Calculated properties

amorphous Si3N4 with 4.3 NH2 and 4.3 NH per nm², PCl3 adsorbed, 1.16 nm² cell by transition-state theory on HSE06-D3(BJ)//r2SCAN+rVV10 (remark: not checked against measurements; one patch of a glass that a learned potential made; the adsorbed molecule has a nearly broken bond; the slab has a lower form) → Arrhenius desorption activation energy of the intact molecule at 250 °C 0.95 eV, lg(k_des/s⁻¹), molecular desorption, T = 150 °C 5.5, lg(k_des/s⁻¹), molecular desorption, T = 250 °C 7.7, lg(k_des/s⁻¹), molecular desorption, T = 350 °C 9.1, lg(k_des/s⁻¹), molecular desorption, T = 450 °C 10.2